Task: estimate the DFT-PBEsol result for S_P (next to 3 Mo, 1 Ta and 2 W) in orthorhombic TaWMo₂P₄ (Amm2) (8.33% S).
Answer: average DOS within approximately ±0.4 eV of the Fermi level 0.449 states/eV per atom

Q: What does PET-OMat-S (machine-learned potential) give for monoclinic Ga₄PAsSb₂ (Cm)?
A: The G_H is 34.73 GPa, the isotropic Young's modulus in the Voigt–Reuss–Hill (VRH) scheme is 85.72 GPa, the Poisson's ratio (Hill) is 0.234, the calculated Vickers hardness (empirical relation) is 5.245 GPa, the longitudinal acoustic velocity (polycrystalline average) is 4.460 km/s and the aggregate shear-wave velocity V_S is 2.628 km/s.

Q: What does DFT-PBEsol give for the (101̄0) face of hcp Pd (11.8 Å film)?
A: The work function φ is 5.33 eV.
In experiments on Pd (Fm-3m), the work function is 4.97 eV (after 1000 h outgassing at 900 K, photoelectric).

Q: What does WC give for orthorhombic Hf₆ZrMoN₄ (Imm2) (remark: doubtful: it includes the strain energy of another functional's geometry)?
A: The enthalpy of formation is -1.25 eV per atom.